1. Bi2Mg5NiO9 (Aem2): PBE0 formation enthalpy -2.1 eV atom⁻¹
2. Ca2Ta2O7 (calcium pyrotantalate) (Fd-3m): PBE0 formation enthalpy -3.2 eV atom⁻¹